DFT results

compound & symmetry & case & method & remark & result \\
\hline
SiHOH adsorbed on Mo(110) & - & - & rev-vdW-DF2 & - & smallest bond length between Si of the adsorbate and Mo of the surface 2.46 angstrom; smallest bond length between H of the adsorbate and Mo of the surface 1.84 angstrom; O–H bond length in the adsorbate 0.97 angstrom; O–Si bond length in the adsorbate 1.66 angstrom; Si–H bond length in the adsorbate 1.70 angstrom \\
monoclinic ZrO2 & P21/c & Cu on Zr's site, charge +2, spin 3/2, about C1 symmetry, nucleus: O with 3 Zr at 2.08 to 2.18 Å and 1 O at 2.28 Å, 4.97 Å from the atom with the most spin & PBEsol on HSE06 geometries & a lower, rearranged state exists; the ground state is unsure & isotropic ¹⁷O HFCC -11.3 MHz; electron–nuclear dipolar coupling constant T for ¹⁷O (A∥ = A$_{iso}$ + 2T) -14.6 MHz; nuclear quadrupole coupling constant of ¹⁷O -4.01 MHz; atomic spin population (Voronoi partitioning) 0.282 electrons \\
gas-phase reaction MoO2(NEtMe)2 → MoO2(NEtMe) + NEtMe & - & - & a collision-limit estimate on CCSD(T)//PBE0-D3(BJ) & not checked against measurements & log10(k∞,max/s⁻¹) at 200 °C -15.7; log10(k∞,max/s⁻¹) at 300 °C -9.4; log10(k∞,max/s⁻¹) at 400 °C -5.0 \\
rutile TiO2 with 4 In for Ti and 4 Sb for Ti in 8 formula units & - & lowest arrangement found, stress-free, space group P-421m, the ideal rutile cell's axes a ≤ b & DFT-PBEsol & the same calculation in PBEsol on the r2SCAN+rVV10 structure missed its lab check; the gap is narrow, which makes responses unsure & optical dielectric constant along the a axis 4.78; ε^∞_bb 4.78; ε$_∞$ (E ∥ c) 5.01 \\